1. h-BN (#194), pair made of a boron-on-nitrogen antisite defect and a beryllium substitutional on boron, at the measured lattice, charge 0, spin 1/2, about Cs symmetry, nucleus: Be with 3 N at 1.59 to 1.92 Å, part of the defect, 2.15 Å from the atom with the most spin: PBEsol on HSE06 geometries (remark: the sign means little, as η is near 1) ⁹Be quadrupole coupling constant -1.82 MHz